GaPbO2 in P6_3/mmc, No. 194
functional: DFT-LDA
density of electronic states g(E) within roughly 0.2 eV on either side of the Fermi level: 0.448 states/eV per atom

hexagonal close-packed Pt, +4.5% (0001) biaxial strain
functional: MACE-MPA-0 (machine-learned potential)
E_strained − E_unstrained: 51.51 meV atom⁻¹
average in-plane stress (tensile positive): 9.818 GPa

wurtzite Si0.5Ge0.5, +3% (0001) biaxial strain
functional: GFN1-xTB (tight binding)
computed minimum direct band gap: 0.367 eV

MgGeAs2 in P3m1
functional: DFT (PBEsol)
formation energy from the elements: -0.10 eV per atom

BaSrHfZrO6 in F-43m, No. 216
functional: HSE06 hybrid DFT
computed minimum direct band gap: 5.009 eV

Sn2Pb2Se3Te in P4/mmm
functional: DFT (PBEsol)
formation energy from the elements: -0.41 eV per atom

ordered AlP0.75As0.25 in P-4m2, No. 115, +0.75% (001) biaxial strain
functional: mBJ
reciprocal of the direction-averaged inverse hole effective mass: 0.391 m0

AuF2, sheet
functional: rVV10
WF: 6.28 eV

VSSe in P-6m2, No. 187, +1% (0001) biaxial strain
functional: PBE+D3(BJ)
strain component in the direction normal to (0001): -0.438 %

Hg3AsSe4I in P6_3mc, No. 186
functional: RPBE
reciprocal of the direction-averaged inverse hole effective mass: 1.110 m0

tetragonal ZrOS in P4/nmm, -3.6% biaxial strain in the (110) plane, other dimensions held
functional: DFT (PBEsol)
remark: doubtful: the gap is so narrow that the bands may be inverted
reciprocal of the direction-averaged inverse hole effective mass: 0.448 m0

BaSrMgTeO6 in F-43m, No. 216
functional: DFT (PBE)
computed minimum direct band gap: 1.963 eV

Fe3CoPt4 in C2/m, No. 12
functional: EAM (force field)
B_0: 219 GPa

cubic Cs2SnBr6
functional: r²SCAN+SOC
G_VRH: 6.34 GPa
Young's modulus E in the Hill approximation: 16.01 GPa
elastic stiffness coefficient c11: 17.16 GPa
elastic stiffness coefficient c12: 8.28 GPa
elastic stiffness coefficient c44: 8.05 GPa

CoPdNi2Si8 in Cm, No. 8, +0.8% (001) biaxial strain
functional: r2SCAN meta-GGA
lattice constant a: 12.88 Å
b: 3.857 Å
c: 6.653 Å
ρ: 5.178 g/cc
nearest-neighbor distance averaged over all atoms: 2.322 Å
shortest center-to-vertex distance in the Pd coordination polyhedron: 2.434 Å

AlIn2GaAs2Bi2 in Pmm2, No. 25
functional: DFT-LDA
atomic volume: 29.0 A^3/atom

ordered In0.5Al1.5O3 in Cm, No. 8, +2.4% equibiaxial strain in (010), other strain components zero
functional: MACE-MPA-0 (machine-learned potential)
E_strained − E_unstrained: 14.34 meV atom⁻¹
average in-plane stress (tensile positive): 8.331 GPa

Zn4SSe2Te in P3m1, +1.6% biaxial strain in the (0001) plane
functional: r2SCAN meta-GGA
strain component in the direction normal to (0001): -0.872 %

Ti2V4O9 in P-3c1, No. 165
functional: PBE+U
formation energy from the elements: -2.84 eV per atom

GaIn3As4 in R3m
functional: DFT-LDA
formation energy from the elements: -0.21 eV per atom

TaTi3Si3Ge in Pmm2
functional: MACE-MPA-0 (machine-learned potential)
formation energy from the elements: -0.43 eV per atom

ZrVSi2 in Immm, No. 71
functional: DFT (PBEsol)
density of electronic states g(E) within roughly 0.2 eV on either side of the Fermi level: 0.563 states/eV per atom
Fermi velocity averaged over the Fermi surface: 4.646 10⁵ m/s

InGaAl2O6 in Cm, No. 8, +1% equibiaxial strain in (001), other strain components zero
functional: DFT-LDA
computed band gap E_g: 2.57 eV

LiBiBr4, two-dimensional crystal, in-plane ε_xx = ε_yy = +0.5%
functional: GLLB-SC
remark: doubtful
reciprocal of the direction-averaged inverse hole effective mass: 1.084 m0